ZrSHCl (space group #160), under uniaxial strain of -1.2% in the [1-100] direction by HSE06+D3(BJ) → calculated smallest direct gap 3.114 eV, energy relative to the unstrained cell 1.352 meV/atom, uniaxial stress, positive in tension -2.259 GPa
Hf2PtS4Se2 (space group P3m1) by DD-r2SCANH → calculated smallest direct gap 1.965 eV
BaAl$_2$Te$_4$ (space group #97) by HSE06 → calculated smallest direct gap 2.478 eV
BiGaO$_3$ (space group #8) by mBJ → calculated smallest direct gap 4.155 eV
CsZn4P2As (space group P4/mmm) by DD-r2SCANH → calculated smallest direct gap 1.008 eV
YCuOTe (space group P4/nmm) by PBEsol → calculated smallest direct gap 1.803 eV
Ge$_2$N$_2$O (space group #36) by DD-r2SCANH → calculated smallest direct gap 5.533 eV
Na2LaTlI6 (space group R3) by HSE06 → calculated smallest direct gap 4.058 eV
Al$_4$InP$_3$Se$_3$ (space group #25) by HSE06 → calculated smallest direct gap 2.144 eV
PbSnSSe (space group #160), +1.6% equibiaxial strain in (0001) by HSE06 → calculated smallest direct gap 0.304 eV, energy relative to the unstrained cell 2.966 meV/atom, mean in-plane stress, positive in tension 1.221 GPa
Sn$_2$ZrS$_4$Se$_2$ (space group #156) by optPBE-vdW → calculated smallest direct gap 0.994 eV
strontium hexafluorotitanate (SrTiF$_6$) (space group #166), -1.5% equibiaxial strain in (0001) by r²SCAN → calculated smallest direct gap 4.990 eV